Computed values

GGA-PBEsol run on Sn3GaN (No. 63) finished: formation energy per atom = 0.25 eV atom⁻¹
N12 run on LiBa2CuO4 (No. 123), at the lattice parameters of LiSr2CuO4 finished: compression modulus = 163 GPa
GGA-PBEsol run on Pb3GeSe4 (R-3m) finished: formation energy per atom = -0.45 eV atom⁻¹
MACE-MPA-0 (machine-learned potential) run on Hg2CdTe3 (No. 139) finished: formation energy per atom = -0.13 eV atom⁻¹
HSE06 run on C6H18Cr2N12 (No. 148) finished: maximum atom-resolved spin moment = 2.732 μB
Stillinger-Weber (force field) run on Cd3Zn3Se5Te (No. 156) finished: average volume per atom = 26.0 Å^3/atom
GGA-PBEsol run on lithium bismuthate (No. 161) finished: m_e* = 0.49 m_e
HSE06 run on dialuminum trisulfide (No. 15), at the lattice parameters of Al2Se3 (remark: doubtful: a control may not isolate what it is meant to, or may not be quite as described) finished: calculated band gap E_g = 2.55 eV [experimental value: unstrained Al2S3 (P61): band gap = 4.1 eV]